Calculated properties

Compound	Space group	Case	Method	Remark	Magnetization M [μ_B/atom]
intermetallic Fe<sub>3</sub>CoMnNi	P4mm	+2.4% shear strain between [001] and [110]	optB88-vdW	doubtful	0.86